Simulation summary

barium orthotellurate (Ba3TeO6) (I4_1/a) | r2SCAN+rVV10 | shear modulus of elasticity 45 GPa | tensile modulus 117 GPa
In3AsSe3 (Cm) | r2SCAN+rVV10 | net magnetization 0.00 μ_B/atom